At the r2SCAN level, hexagonal YSH [P-6m2] (under biaxial strain of +0.8% in the (11-20) plane) shows an out-of-plane strain ε_⊥ for the (11-20) orientation of -0.345 %.